diamond cubic Si [Fd-3m], Au on Si's site next to Se on Si's site, charge +1, spin 1, about C3v symmetry, nucleus: Si with 4 Si at 2.33 to 2.36 Å, 3.74 Å from the atom with the most spin, mean of 3 alike | DD-PBE0 on HSE06 geometries (remark: the ground state is unsure; the isotropic part lacks core polarization) | isotropic ²⁹Si hyperfine coupling a: 2.63 MHz | axial ²⁹Si hyperfine coupling b (A∥ = a + 2b): -0.50 MHz